Simulation summary

| Formula | Space group | Method | Net magnetic moment [μB per atom] |
|---|---|---|---|
| Co₃Rh₄ | I4/mmm, tetragonal | r2SCAN meta-GGA | 1.42 |
| Co₂Al | P-3m1, trigonal | r2SCAN meta-GGA | 0.96 |
| Ac₂MnInO₆ | C2/m, monoclinic | r2SCAN+U | 0.40 |
| Mn₂ZnAl | P4/mmm, tetragonal | r2SCAN meta-GGA | 0.00 |